First-principles data

Ti6PdAg (Pm-3) | HSE (remark: doubtful: it includes the strain energy of another functional's geometry) | formation energy -0.14 eV atom⁻¹
Sr3Hf2TiPt6 (Cmmm) | PET-OMat-S (machine-learned potential) | formation energy -0.88 eV atom⁻¹
RbMg4PAs2 (P4/mmm) | optPBE-vdW | average volume per atom 25.7 Å³ per atom
KSr2SbO (P4/mmm) | AM05 | average volume per atom 26.5 Å³ per atom
columbite-type tin dioxide, +0.8% (001) biaxial strain | DFT-LDA | total energy per atom referenced to zero strain 1.481 meV per atom | mean biaxial stress (tension positive) 2.566 GPa
Ti4TaWAl6 (C2/m) | WC | density of states within about 0.4 eV of the Fermi energy 0.684 states/eV per atom
In2Al3Sb5 (R3m) | HSE | computed Eg (direct) 1.250 eV
KLiTl2O2 (Cm) | r²SCAN | me* 0.49 m₀
rhombohedral BaTiO3 (R3m), +0.5% uniaxial strain along [11-20] | GLLB-SC | computed Eg (direct) 4.548 eV; vs expt.: unstrained BaTiO3 (P4mm): smallest direct gap 3.05 eV (298 K, optical absorption)
SrMgSb (I4/mmm), at 8 GPa | PBEsol+D3 | average volume per atom 24.4 Å³ per atom
BeMg3Se4 (R3m) | PET-OMat-S (machine-learned potential) | C44 14.37 GPa | Poisson's ratio (Voigt–Reuss–Hill average) 0.338 | polycrystalline P-wave velocity 4.642 km s⁻¹ | transverse wave speed cT in a polycrystalline solid 2.295 km s⁻¹ | Debye temperature from elastic constants 264.1 K
TiZrGe (P4/nmm) | r2SCAN+rVV10 | average volume per atom 18.4 Å³ per atom
ZrNbWAl9 (Fmm2) | GGA-PBEsol (remark: doubtful) | room-temperature resistivity 42.2 μΩ·cm
Cs2MgH4 (I4/mmm), uniaxially strained by -0.8% along [100] | GGA-PBEsol | total energy per atom referenced to zero strain 0.136 meV per atom | applied uniaxial stress (σ > 0 for tension) -0.279 GPa
Ir2NiSi6 (P-3m1) | r²SCAN | ρab (phonon-limited, 300 K) 15.80 μΩ·cm | phonon-limited electrical resistivity ρc at 300 K 24.75 μΩ·cm | electron-phonon coupling parameter 0.456 | electronic mean free path at T = 300 K 8.827 nm
RbKAuP (P21/m) | HSE | average volume per atom 30.2 Å³ per atom